First-principles data

gaseous NiOCl2 by ωB97M-V//ωB97X-D3(BJ) -> energy of the triplet relative to the quintet 20.3 kJ/mol